Computed values

gaseous ZnEt2(NMe3), name: diethyl(trimethylamine)zinc by ωB97M-V//ωB97X-D3(BJ) (remark: not checked against measurements) => vertical ionization energy 7.88 eV, adiabatic ionization energy 7.02 eV
gaseous InCl(NH3), name: amminechloroindium by r²SCAN-D4//ωB97X-D3(BJ) (remark: not checked against measurements) => vertical ionization energy 8.47 eV, adiabatic ionization energy 8.01 eV, adiabatic electron affinity (the anion is in loosely held pieces) 0.31 eV, anion vertical detachment energy (the anion is in loosely held pieces) 0.76 eV
gaseous Ru(C4H6)(CO)2, name: (butadiene)dicarbonylruthenium by PBE0-D3(BJ)//ωB97X-D3(BJ) (remark: not checked against measurements) => vertical ionization energy 8.13 eV, adiabatic ionization energy 7.13 eV, vertical electron affinity 0.98 eV, adiabatic electron affinity 1.31 eV, anion vertical detachment energy 1.58 eV
gaseous ScCl2(SMe), name: dichloro(methanethiolato)scandium by ωB97M-V//ωB97X-D3(BJ) (remark: not checked against measurements) => vertical ionization energy 9.52 eV, adiabatic ionization energy 8.91 eV, vertical electron affinity 1.35 eV, adiabatic electron affinity 1.65 eV, anion vertical detachment energy 1.88 eV
gaseous Ni(O2CH), name: (formato)nickel by CCSD(T)//ωB97X-D3(BJ) (remark: not checked against measurements) => vertical ionization energy 8.62 eV, adiabatic ionization energy 8.42 eV, vertical electron affinity 0.73 eV
gaseous RuF6, name: ruthenium hexafluoride by r²SCAN-D4//ωB97X-D3(BJ) (remark: not checked against measurements; the double hybrid and the other functionals disagree) => vertical ionization energy 12.56 eV
gaseous SrMe, name: methylstrontium by ωB97M-V//ωB97X-D3(BJ) (remark: not checked against measurements) => vertical ionization energy 5.07 eV, adiabatic ionization energy 5.06 eV, vertical electron affinity 0.84 eV, adiabatic electron affinity 0.89 eV, anion vertical detachment energy 0.88 eV
gaseous MoSCl, name: chlorosulfidomolybdenum by CCSD(T)//ωB97X-D3(BJ) (remark: not checked against measurements; spin-contaminated) => vertical ionization energy 8.60 eV, adiabatic ionization energy 8.27 eV
gaseous Si2Me6, name: hexamethyldisilane by PBE0-D3(BJ)//ωB97X-D3(BJ) (remark: not checked against measurements) => vertical ionization energy 8.44 eV, adiabatic ionization energy 7.58 eV
gaseous AlF3(PMe3), name: trifluoro(trimethylphosphine)aluminium by PBE0-D3(BJ)//ωB97X-D3(BJ) (remark: not checked against measurements) => vertical ionization energy 10.41 eV, adiabatic ionization energy (the cation is in loosely held pieces) 8.97 eV
gaseous TaO(NH2), name: amidooxotantalum by PBE0-D3(BJ)//ωB97X-D3(BJ) (remark: not checked against measurements) => vertical ionization energy 7.22 eV, adiabatic ionization energy 7.11 eV, vertical electron affinity 0.83 eV, adiabatic electron affinity 0.95 eV, anion vertical detachment energy 1.24 eV
gaseous AsH2(NHtBu), name: (tert-butylamino)arsine by PBE0-D3(BJ)//ωB97X-D3(BJ) (remark: not checked against measurements) => vertical ionization energy 8.54 eV
gaseous MoMeF5, name: pentafluoro(methyl)molybdenum by r²SCAN-D4//ωB97X-D3(BJ) (remark: not checked against measurements) => vertical ionization energy 11.42 eV, adiabatic ionization energy (the cation is rearranged) 8.83 eV, vertical electron affinity 2.50 eV, adiabatic electron affinity 3.16 eV, anion vertical detachment energy 3.58 eV
gaseous SiF3(OtBu), name: (tert-butoxy)trifluorosilane by ωB97M-V//ωB97X-D3(BJ) (remark: not checked against measurements) => vertical ionization energy 11.19 eV, adiabatic ionization energy 10.13 eV, adiabatic electron affinity (the anion is in loosely held pieces) 0.15 eV, anion vertical detachment energy (the anion is in loosely held pieces) 3.20 eV
gaseous Nb(NtBu)(NEt2), name: (tert-butylimido)(diethylamido)niobium by B2GP-PLYP-D3(BJ)//ωB97X-D3(BJ) (remark: not checked against measurements; a ground state's spin is unsure) => vertical ionization energy 6.08 eV, adiabatic ionization energy (the cation is rearranged) 5.09 eV, vertical electron affinity 0.44 eV, adiabatic electron affinity 0.60 eV, anion vertical detachment energy 0.69 eV
gaseous Ti(SH)3, name: tris(sulfanyl)titanium by PBE0-D3(BJ)//ωB97X-D3(BJ) (remark: not checked against measurements) => vertical ionization energy 8.16 eV, adiabatic ionization energy 7.81 eV, vertical electron affinity 1.40 eV, adiabatic electron affinity 1.83 eV, anion vertical detachment energy 2.16 eV
gaseous BCl2(NH2), name: aminodichloroborane by B2GP-PLYP-D3(BJ)//ωB97X-D3(BJ) => vertical ionization energy 10.99 eV
gaseous AlCl(NMe2), name: chloro(dimethylamido)aluminium by ωB97M-V//ωB97X-D3(BJ) (remark: not checked against measurements) => vertical ionization energy 7.98 eV, adiabatic ionization energy 6.98 eV, vertical electron affinity 1.35 eV, adiabatic electron affinity 1.86 eV, anion vertical detachment energy 2.26 eV
gaseous SnCl(OMe), name: chloro(methoxo)tin by B2GP-PLYP-D3(BJ)//ωB97X-D3(BJ) (remark: not checked against measurements) => vertical ionization energy 10.00 eV, adiabatic ionization energy 9.41 eV, vertical electron affinity 0.74 eV, adiabatic electron affinity 1.03 eV, anion vertical detachment energy 1.32 eV
gaseous IrHCl3, name: trichlorohydridoiridium by CCSD(T)//ωB97X-D3(BJ) (remark: not checked against measurements) => vertical ionization energy 9.45 eV, adiabatic ionization energy 9.12 eV, vertical electron affinity 3.16 eV, adiabatic electron affinity 3.53 eV, anion vertical detachment energy 3.74 eV
gaseous NHF2, name: difluoroamine by r²SCAN-D4//ωB97X-D3(BJ) (remark: this method's mean absolute error is over its lab check's limit) => vertical ionization energy 11.85 eV
gaseous Fe(OH)2, name: dihydroxoiron by r²SCAN-D4//ωB97X-D3(BJ) (remark: not checked against measurements) => vertical ionization energy 8.90 eV, adiabatic ionization energy 8.63 eV, vertical electron affinity 1.00 eV, adiabatic electron affinity 1.15 eV, anion vertical detachment energy 1.29 eV
gaseous GaHCl, name: chlorohydridogallium by B2GP-PLYP-D3(BJ)//ωB97X-D3(BJ) (remark: not checked against measurements) => vertical ionization energy 8.62 eV, adiabatic ionization energy 7.50 eV, vertical electron affinity 1.36 eV, adiabatic electron affinity 1.90 eV, anion vertical detachment energy 2.30 eV
gaseous Ir(dmae), name: (2-dimethylaminoethoxo)iridium by PBE0-D3(BJ)//ωB97X-D3(BJ) (remark: not checked against measurements) => vertical ionization energy 6.12 eV, adiabatic ionization energy 6.00 eV, vertical electron affinity 0.23 eV
gaseous VH2, name: vanadium dihydride by r²SCAN-D4//ωB97X-D3(BJ) (remark: not checked against measurements) => vertical ionization energy 8.24 eV, adiabatic ionization energy (the cation is rearranged) 6.94 eV, vertical electron affinity 0.82 eV, adiabatic electron affinity 0.76 eV, anion vertical detachment energy 1.32 eV
gaseous 1-C4F8, name: octafluoro-1-butene by PBE0-D3(BJ)//ωB97X-D3(BJ) => vertical ionization energy 10.74 eV, adiabatic ionization energy 10.13 eV
gaseous MoCl4(NMe2), name: tetrachloro(dimethylamido)molybdenum by B2GP-PLYP-D3(BJ)//ωB97X-D3(BJ) (remark: not checked against measurements; spin-contaminated) => vertical ionization energy 7.89 eV, adiabatic ionization energy 7.77 eV, vertical electron affinity 3.30 eV, adiabatic electron affinity 3.57 eV, anion vertical detachment energy 3.84 eV
gaseous IrMe3, name: trimethyliridium by CCSD(T)//ωB97X-D3(BJ) (remark: not checked against measurements) => vertical ionization energy 7.64 eV, adiabatic ionization energy 7.60 eV, adiabatic electron affinity 0.57 eV, anion vertical detachment energy 1.67 eV
gaseous InMe2(hfac), name: (hexafluoroacetylacetonato)dimethylindium by PBE0-D3(BJ)//ωB97X-D3(BJ) (remark: not checked against measurements) => vertical ionization energy 9.15 eV, adiabatic ionization energy 8.70 eV, vertical electron affinity 1.14 eV, adiabatic electron affinity 1.76 eV, anion vertical detachment energy 2.33 eV
gaseous ZnH(OMe), name: hydrido(methoxo)zinc by PBE0-D3(BJ)//ωB97X-D3(BJ) (remark: not checked against measurements) => vertical ionization energy 9.60 eV, adiabatic ionization energy 9.20 eV
gaseous LuF3, name: lutetium trifluoride by ωB97M-V//ωB97X-D3(BJ) (remark: not checked against measurements; unsure, as CCSD(T) disagrees) => vertical ionization energy 13.57 eV
gaseous MgH(iPr), name: hydrido(isopropyl)magnesium by B2GP-PLYP-D3(BJ)//ωB97X-D3(BJ) (remark: not checked against measurements) => vertical ionization energy 8.15 eV, adiabatic ionization energy 7.50 eV, adiabatic electron affinity 0.13 eV, anion vertical detachment energy 0.58 eV